Compound  Symmetry  Case  Functional  Result
SrBaAs4F16  C2/m, monoclinic  -  SevenNet-l3i5+D3(BJ) (machine-learned potential)  highest zone-center phonon frequency of the computed cell 597.5 cm^-1
BiCaLi (100) surface  Pnma, orthorhombic  7.7 Å film  r²SCAN  specific surface energy 0.81 J/m^2